Computed values

AsTe [No. 2] by r2SCAN+rVV10 -> reflectance at 450 nm 43 %, reflectance at 550 nm 40 %, reflectance at 633 nm 43 %, reflectance at 650 nm 43 %
Au2Sr2Zn [No. 71] by r²SCAN -> reflectance at 450 nm 55 %, reflectance at 550 nm 65 %, reflectance at 633 nm 71 %, reflectance at 650 nm 71 %